DFT results

Task: estimate the DFT-r2SCAN result for InB3O6 in Ibam.
Answer: shear modulus 60.8 GPa, Young's modulus 162 GPa, Poisson ratio 0.33, density 4.37 g/cm³, hydrostatic bulk modulus 155 GPa and universal anisotropy index 0.93

Q: What does DFT-r2SCAN give for tetragonal ordered SrMg0.2Zn0.8 in P4/mmm?
A: The mean Bader basin volume (Sr) is 22.8 Å³, the mean Bader basin volume (Mg) is 43.8 Å³ and the mean Bader basin volume (Zn) is 37.3 Å³.

Q: What does r2SCAN+U give for monoclinic CuBiF5 in C2/c?
A: The field gradient Vzz (Bi) is -3.46 ×10²¹ V/m², the field gradient's asymmetry (Bi) is 0.07, the quadrupole coupling size (Bi) is 35.3 MHz, the highest NQR line (Bi) is 5.88 MHz, the field gradient Vzz (Cu) is -22.5 ×10²¹ V/m² and the field gradient's asymmetry (Cu) is 0.63.

Q: What does DFT-r2SCAN give for hexagonal PdYP in P63/mmc?
A: The states at the Fermi level per eV per atom of its element (Y 4d) is 0.65, the states at the Fermi level per eV per atom of its element (Pd 4d) is 0.078 and the states at the Fermi level per eV per atom of its element (P 3p) is 0.10.

Q: What does DFT-r2SCAN give for Ti4WCo5 in P4/mmm?
A: The mean Bader charge (Ti) is 1.33 e, the mean Bader charge (W) is 0.23 e and the mean Bader charge (Co) is -1.11 e.

Q: What does r2SCAN+rVV10 give for orthorhombic AuBrF in Imma?
A: The nearest neighbours (Au–F) is 2.00 Å and the nearest neighbours (Au–Br) is 2.43 Å.

Task: estimate the DFT-HSE06 result for monoclinic W2AgGdO8 in C2/m.
Answer: computed least direct gap 4.51 eV and computed band gap with spin-orbit coupling 4.40 eV

Q: What does DFT-r2SCAN give for rhombohedral ZnPtRh2Sc4 in R-3m?
A: The interband ε2 (3 eV) is 8.1 and the interband ε2 (5 eV) is 13.

Task: estimate the r2SCAN+rVV10 result for BaCa2BiAs in P4mm.
Answer: energy above hull 101 meV/atom, cohesive energy 3.63 eV/atom, density 4.17 g/cm³ and formation energy with spin-orbit coupling -1.160 eV/atom

Task: estimate the DFT-r2SCAN result for tetragonal CuIr3Ba2Sb4 in P-4m2.
Answer: states at the Fermi level 0.50 per eV per atom

Q: What does DFT-r2SCAN give for CaIrIn2Al2 in Pmma?
A: The volume is 20.6 Å³ per atom.

Task: estimate the r2SCAN+rVV10 shifted to the HSE06 gap result for trigonal Y2Tl2Te3Se in P3m1.
Answer: refractive index at long wavelengths 2.90, electronic permittivity 8.38, refractive index at 589 nm 3.27, birefringence at long wavelengths 0.111, birefringence at 589 nm 0.117 and onset of direct absorption at 1 per μm 2.76 eV

Task: estimate the DFT-HSE06 result for tetragonal NiTe (nickel(II) telluride) in P4/nmm.
Answer: sizes of the largest moments within atomic spheres (Ni) 0.62 μB

Task: estimate the DFT-r2SCAN result for tetragonal Ga5CoZr in P4/mmm.
Answer: interband ε2 (3 eV) 24 and interband ε2 (5 eV) 12

Q: What does r2SCAN shifted to the HSE06 gap give for trigonal AcGeSbO6 in P-31c?
A: The refractive index at 589 nm (across c) is 1.88 and the refractive index at 589 nm (along c) is 1.86.

Task: estimate the DFT-r2SCAN result for orthorhombic ZnYCsO3 in Cmcm.
Answer: mean Bader basin volume (Cs) 34.2 Å³, mean Bader basin volume (Y) 12.7 Å³, mean Bader basin volume (Zn) 10.8 Å³ and mean Bader basin volume (O) 17.0 Å³

Task: estimate the r2SCAN+rVV10 result for trigonal TlCs2Sb2Cl9 in P-3m1.
Answer: distance to the next valence band 1.82 eV

Task: estimate the r2SCAN+rVV10 result for CsTlSn2Cl6 in C2/c.
Answer: nearest neighbours (Sn–Cl) 2.50 Å, nearest neighbours (Tl–Cl) 3.12 Å and nearest neighbours (Cs–Cl) 3.42 Å

Task: estimate the DFT-r2SCAN result for orthorhombic Al3Ta5 in Cmmm.
Answer: reflectance (450 nm) 51 %, reflectance (550 nm) 55 %, reflectance (633 nm) 56 % and reflectance (650 nm) 56 %

Task: estimate the r2SCAN+rVV10 result for monoclinic K3IBrCl in P21/m.
Answer: formation energy -1.96 eV per atom

Task: estimate the r2SCAN+U result for monoclinic NbMnO3F in P21/m.
Answer: electrons per atom (filled shells, F 2p) 5.7 and band centre from the valence band top (filled shells, F 2p) -4.74 eV

Q: What does r2SCAN+rVV10 give for monoclinic Tl2Ge3Br8 in C2/m?
A: The energy above hull is 55 meV/atom, the cohesive energy is 2.86 eV/atom, the density is 4.87 g/cm³ and the formation energy with spin-orbit coupling is -0.623 eV/atom.

Q: What does r2SCAN+rVV10 give for La4PdTe3 in Cmmm?
A: The absorption of a small sphere in water (400 to 700 nm) is 13 μm²/μm³ and the absorption of a small sphere in water (700 to 1350 nm) is 15 μm²/μm³.

Task: estimate the DFT-r2SCAN result for hexagonal IrV2C in P63/mmc.
Answer: bulk modulus 293 GPa